DFT results

Q: What does r²SCAN+D3(BJ) give for AgCNO in P21/m (-4.5% uniaxial strain parallel to [100])?
A: The energy relative to the unstrained cell is 2.934 meV/atom and the uniaxial stress, positive in tension is -1.605 GPa.